Compound, Symmetry, System, Theory, Remark, Result
interstitial Cl near the interface of SiO2 on Si3N4, -, "2.5 Å into the amorphous SiO2 from interface 2, bonded to 1 N at charge +1, bonded to 1 Si at charge -1", hybrid DFT (HSE06), one site in one model; its depth differs with its charge; this method missed its lab check, "effective correlation energy U (negative for negative-U behavior), charge state 0 0.85 eV"
reaction tmm* → CH2C(CH)CH2* + H* on Al-terminated NiAl(100), -, tmm: trimethylenemethane, r2SCAN+rVV10//rev-vdW-DF2, not checked against measurements, ΔE_rxn (species adsorbed separately) -0.16 eV
Al(CH₃)₃* dissociation into Al(CH₃)₂* and CH₃* on Al-precovered Mo(321) (5.4 Al/nm²), -, supercell area of 1.11 nm², RPBE//rev-vdW-DF2, "an adsorbed state may be short-lived; it may split as it lands; the barrier may be too low, as DFT didn't follow the whole path", "intrinsic activation energy of the surface step, from the adsorbed reactant 0.05 eV"
short-circuited Au(111)/Hf₀.₅Zr₀.₅O₂(001)/Au(111) capacitor with a polar Pca2_1 film, -, "single-domain ordered-alloy film of 8 cation layers, abrupt interfaces, fcc-Au coherently strained to the film, cubic fluorite as the polarization reference", LDA on r2SCAN+rVV10 geometries, the same calculation in r2SCAN+rVV10 missed its lab check; an electrode reconstructed; includes any change in the interface's bonding, ferroelectric modulation of the electron barrier height (polarisation away from minus towards the electrode) -0.08 eV
enol-Hacac/Nb(110) (clean surface), -, "molecular adsorption, coverage 0.81 nm⁻²", r2SCAN+rVV10, "at best metastable, as a reacted form is lower in r2SCAN+rVV10", deformation energy of the surface 0.36 eV; adsorbate strain energy (distortion/interaction analysis) 4.32 eV; interaction energy between the deformed adsorbate and the deformed surface -8.20 eV; change in nonlocal dispersion energy on adsorption -0.66 eV
fragmentation of adsorbed WO₂ into adsorbed WO and one oxygen adatom on the Si-terminated (112) face of tetragonal WSi₂ with silicon predeposited at an areal density of 16.9 atoms/nm², -, supercell area of 1.24 nm², RPBE//rev-vdW-DF2, this method puts whole depositions too far uphill; the surface itself rearranges; an adsorbed state may be short-lived; the layer rearranges into a lower form than its reference; the layer has a lower arrangement that the search missed, ΔE_rxn (species adsorbed separately) -1.16 eV
rutile titania, No. 136, "silver substituting for titanium, charge 0, spin 1/2, about D2h symmetry, nucleus: O with 2 Ti at 1.92 to 2.01 Å and 1 Ag at 2.01 Å, 2.01 Å from the atom with the most spin, mean of 4 alike", r2SCAN on HSE06 geometries, this charge is never the stable one; in a test radical the isotropic part was over 25% off the all-electron value, isotropic ¹⁷O HFCC -14.7 MHz; ¹⁷O anisotropic HFCC A_aniso (A∥ = A_iso + 2A_aniso) -6.27 MHz
Ga_As defect near the interface between Al₂O₃ and As-terminated GaAs(001), -, "1.5 Å into the GaAs from interface 2, the lower As-terminated (001) face of GaAs against Al2O3, at a site bonded to 1 Al + 1 As + 2 Ga, Fermi level at the VBM of GaAs, against α-Ga and grey As", DFT (r2SCAN), one site in one model; not checked against measurements, defect formation energy in charge state -1 1.51 eV; defect formation energy in charge state -2 2.16 eV
"O-doped Si (Fd-3m, 7.7×10²⁰ cm⁻³, 1.56 at.% substitutional O)", -, "periodic neutral dopants on C_2v sites, pristine r2SCAN cell, no SOC", DFT (r2SCAN), not checked against measurements, "electron–dopant coupling strength (RMS matrix element × cell volume, Δk = 0.58 Å⁻¹, 0.04 eV from the CB edge) 24 eV Å³"
H interstitial adjacent to the In-terminated InAs(001)/Al₂O₃ interface, -, "0.9 Å into the amorphous Al2O3 from interface 2, the lower cation-terminated (001) face of InAs against Al2O3, bonded to 1 O at charge +1, bonded to 1 Al at charge -1", hybrid DFT (HSE06), one site in one model, "total spin magnetisation in charge state +1 0.00 μ_B; shortest interatomic distance from the H atom to a bonded neighbour, O, charge state +1 0.984 Å; intrinsic atomic orbital (IAO) partial charge of H in charge state +1 0.38 e"
HfZrO4, Pc, "Si on Hf's site next to Ta on Hf's site, polar orthorhombic phase, Hf and Zr in alternate (001) planes, charge 0, spin 1/2, about C1 symmetry, nucleus: Hf with 7 O at 2.03 to 2.29 Å, 3.74 Å from the atom with the most spin", hybrid DFT (HSE06), hardly checked against measurements for such a metal; this charge is never the stable one; the isotropic part lacks core polarization, A_iso(¹⁷⁷Hf) 1.88 MHz; dipolar ¹⁷⁷Hf hyperfine coupling constant T (A∥ = a_iso + 2T) 0.39 MHz
tetragonal hafnium dioxide, -, nickel substituting for hafnium, r2SCAN with HSE06 band edges, less sure for a partly filled d or f shell; the host's gap may be too narrow; this method missed its lab check, (4+/5+) thermodynamic transition level above the valence band edge 1.43 eV; (4+/5+) thermodynamic transition level below the conduction band edge 4.93 eV; (-/4+) thermodynamic transition level above the valence band edge 1.59 eV; (-/4+) thermodynamic transition level below the conduction band edge 4.78 eV; (2-/-) thermodynamic transition level above the valence band edge 2.10 eV; (2-/-) thermodynamic transition level below the conduction band edge 4.27 eV
non-crystalline In-Ga oxide of metal composition In:Ga = 2:1, -, "In atom (with a share of the trapped electrons; neighbours O at 2.12, 2.19, 2.20 and 2.27 Å; nearest metal In at 2.77 Å; 3.79 Å from the defect) at interstitial H (charge -1; as a hydroxyl; nearest metals In at 2.4 Å, In at 2.5 Å, In at 2.5 Å, In at 2.6 Å and Ga at 3.0 Å)", HSE06 ΔSCF on r2SCAN geometries, "not checked against measurements; a learned potential made the glass; metals trap two of the electrons, and in HSE06 such forms are almost never as stable as charge +1; includes a lasting rearrangement of the glass; without the cell's charged background, about 0.2 eV higher per unit of positive charge", In 3d core-level shift (CLS) from the mean In binding energy in the pristine film -0.57 eV
gas-phase abstraction Ir(CH3NC(CH3)NCH3)(CO)₂ + NH₂ → Ir(CH₃NC(CH₃)NCH₂)(CO)₂ + NH₃, -, "Me-amd: N,N'-dimethylacetamidinate", PW6B95-D3(BJ)//ωB97X-D3(BJ), the same calculation in ωB97M-V missed its lab check on transition metals' reaction enthalpies, reaction enthalpy ΔH_r (298 K) -84.3 kJ mol⁻¹
alpha-quartz germanium oxide, No. 152, "yttrium substituting for germanium, charge +1, spin 1, about C1 symmetry, nucleus: Ge with 4 O at 1.73 to 1.78 Å, 1.78 Å from the atom with the most spin", PBEsol on HSE06 geometries, "a lower, rearranged state exists; the ground state is unsure; the isotropic part lacks core polarization", isotropic component of the germanium-73 hyperfine tensor 13.5 MHz; uniaxial part (A∥ − A_iso)/2 of the Ge-73 hyperfine tensor -0.18 MHz
amorphous form of Ga₂O₃, -, "Ga atom (with a share of the trapped electrons; neighbours O at 1.95, 1.97 and 2.05 Å; nearest metal Ga at 2.46 Å; 1.43 Å from the defect) at an O vacancy (charge 0; the missing O was bonded to 3 Ga; nearest metals Ga at 1.4 Å, Ga at 1.5 Å, Ga at 2.8 Å, Ga at 3.2 Å and Ga at 3.3 Å)", DFT (r2SCAN), a learned potential made the glass, excess s-electron population in the atomic sphere over that of the same atom in the absence of the defect 0.18
bare Ir(111) slab, -, "Cl atom (bonded to Si) of intact adsorbed SiMe2Cl2, surface coverage 0.98 nm⁻²", RPBE ΔSCF on r2SCAN+rVV10 geometries, "not checked against measurements; at best metastable, as a reacted form is lower; the hole is probably overscreened in this small cell; a charge-transfer final state, so the main line may lie higher", "core-level Cl 2p3/2 binding-energy shift (relative to Cl bonded to Si in gaseous SiMe2Cl2, after adding the adsorbate-free surface's work function) -0.51 eV"
monoclinic zirconium oxide, -, "silicon–vacancy defect pair (Si_{Zr}–V_{Zr}), charge -4, C1 symmetry, local vibrational mode: the highest of 3, mainly a stretch of O-Si", DFT (r2SCAN), "its lab check passed, but had no case like this", harmonic vibrational frequency shift on substituting ³⁰Si for the defect's ²⁸Si -13.3 cm-1; harmonic wavenumber shift Δν for ¹⁸O-for-¹⁶O substitution at one oxygen atom 1.58 Å from the defect's silicon -22.6 cm-1
α-cristobalite SiO₂(101) surface with 4.9 single silanol groups per nm², -, "band of the antisymmetric C-H stretch of CH3 bonded to Si (6 modes per cell) at the reacting site before the step O-SiMe3* + Sn(NMe2)4 → O-Sn(NMe2)3* + SiMe3(NMe2) (earlier: SiMe3(NMe2) binds at O-H and loses NMe2 as HNMe2), 1.6 nm² surface cell", r2SCAN+rVV10, not checked against measurements, infrared intensity per cell for polarization perpendicular to the surface 17 km/mol
6-fold site of α-AlF₃(011̄2), -, "top Al atom (originally bonded to 6 F) carrying 1 CH3COO (the surface has 1 F fewer), 1.92 nm² supercell", r2SCAN+rVV10, -, "Bader charge of the Al atom 2.65 e; Q_Bader(ligands, total) -0.83 e; outward movement of the Al atom -0.13 Å; smallest bond length linking the aluminum atom to the surface 1.79 Å; number of remaining Al–surface bonds 5"
pristine GaAs(110) surface with +3.0% strain applied in the surface plane, -, "reaction PH3(g) → PH2* + H* (dissociative adsorption; PH2 goes to the Ga atom and H to the As atom) at two bonded surface atoms (bare Ga and bare As), 1.44 nm² supercell", RPBE//r2SCAN+rVV10, not checked against measurements, adsorption energy before reaction (negative if bound) -0.21 eV; energy of the product relative to the separated reactants -0.06 eV
Ca-substituted polar orthorhombic Hf₀.₂₅Zr₀.₇₅O₂ with Ca on 6.25% of cation sites and 3.12% of the O sites vacant to compensate it, -, "cell and ions relaxed to zero stress, single Zr₂₃Hf₇Ca₂O₆₂ SQS cell", DFT (PBEsol), not checked against measurements, calculated electronic band gap (counting any defect levels) 3.52 eV
cubic ordered Ga₀.₇₅Al₀.₂₅P, No. 215, "nickel in an interstitial position, alloy with ordered site occupancies", hybrid DFT (HSE06), -, "nearest-neighbour Ni–P distance, charge state +1 2.39 Å; nearest-neighbour Ni–P distance, charge state 0 2.25 Å"
solid Mn(C6H5O)(CO)3 (C6H5O has SMILES [O-]C=C1C=CC=C1), -, "molecular crystal, space group P21/c, 4 formula units per primitive cell", rev-vdW-DF2, "this method missed its lab check on differences between like compounds; melting and decomposition are ignored; this method overstates metal-organics' vapor pressures, on average over tenfold; this functional's sublimation energies depend on the pseudopotentials", common logarithm of the equilibrium vapor pressure in Pa at 25 °C -0.2; common logarithm of the equilibrium vapor pressure in Pa at 75 °C 2.2; common logarithm of the equilibrium vapor pressure in Pa at 125 °C 3.9; subl. temp. (VP = 1 mmHg) 347 K